Crystal; Space group; Method; Formation energy [eV/atom]
Ir2SnSb; Pmmn; DFT-r2SCAN; -0.3